Simulation summary

| Crystal | Case | Theory | Remark | Electron affinity (EA) [eV] |
|---|---|---|---|---|
| molybdenum diselenide (MoSe2) | isolated sheet | GGA-PBEsol | - | 3.77 |
| WMoO6 | sheet, +1.5% uniaxial strain along a shortest lattice vector | revTPSS | doubtful | 6.90 |
| ZrSn3S8 | isolated sheet, +2.4% biaxial strain in its plane | GGA-PBEsol | - | 6.00 |
| calcium chloride (CaCl2) | isolated sheet, +2.4% biaxial strain in its plane | HSE | - | 1.82 |
| ordered Zn0.5Cd0.5PS3 | isolated sheet, +2% biaxial strain in its plane | GGA-PBE | - | 4.49 |
| LaLuGeI2 | isolated sheet, +1.2% biaxial strain in its plane | HSE06@PBE | doubtful | 3.97 |
| MgCaCl4 | isolated sheet | GGA-PBE | - | 2.71 |
| ordered GeTe0.5Se0.5 | isolated sheet, +2% uniaxial strain along a shortest lattice vector | RPBE | doubtful | 3.54 |
| ordered Sn0.5Ge0.5Bi2Te4 | isolated sheet, +3.6% biaxial strain in its plane | GGA-PBE | - | 4.75 |
| HfSTe | isolated sheet | r²SCAN | - | 4.61 |
| zirconium disulfide (ZrS2) | isolated sheet | HSEsol | - | 5.11 |
| HfSnMoS6 | sheet | r²SCAN | - | 5.57 |
| ordered W0.5Mo0.5Se2 | isolated sheet | GGA-PBE | - | 3.77 |
| tin selenide (SnSe) | isolated sheet, +2% biaxial strain in its plane | DFT-LDA | doubtful: the k-points may have missed a band edge, or a crossing of bands | 3.81 |
| MgPbO2 | isolated sheet, -3% biaxial strain in its plane | GGA-PBEsol | doubtful | 1.28 |
| ordered W0.5Mo0.5STe | isolated sheet, +1% biaxial strain in its plane | r²SCAN | - | 4.03 |
| Bi2InSbTe6 | sheet, +1% biaxial strain in its plane | GGA-PBEsol | doubtful | 4.65 |
| ScInSe2Te | isolated sheet, on the lattice of ScAsSe2Te | GGA-PBE | doubtful | 5.35 |
| BiSbCl6 | isolated sheet | LAK | - | 4.01 |
| InSbTe3 | sheet | MS2 | doubtful | 4.96 |
| Ge2NCl | isolated sheet | DFT-LDA | - | 4.33 |
| HfSSe | isolated sheet, +0.75% biaxial strain in its plane | DFT-LDA | doubtful | 5.20 |
| Hf3SnS8 | sheet | GGA-PBE | - | 6.43 |
| GeSb2Se4 | isolated sheet, +1% uniaxial strain in its plane, at right angles to a shortest lattice vector | HSEsol | doubtful | 4.88 |
| BiInSe2Te | isolated sheet, -0.5% biaxial strain in its plane | GGA-PBEsol | doubtful | 4.85 |
| GeBi2Se4 | isolated sheet | HSE | doubtful | 5.65 |
| In4Se3S | sheet | r²SCAN | doubtful | 4.33 |
| MgGeBr5Cl | isolated sheet | HSE06@PBE | doubtful | 5.13 |
| GeSb2SeTe3 | isolated sheet, +1% biaxial strain in its plane | PBE+D2 | doubtful | 3.98 |
| Bi | sheet | DFT-LDA | doubtful: the k-points may have missed a band edge, or a crossing of bands | 3.80 |
| tin diselenide (SnSe2) | isolated sheet | SCAN | - | 5.24 |
| bismuth sulfide (Bi2S3) | isolated sheet, +6% uniaxial strain along a shortest lattice vector, other dimensions held | HSE06@PBE | - | 5.59 |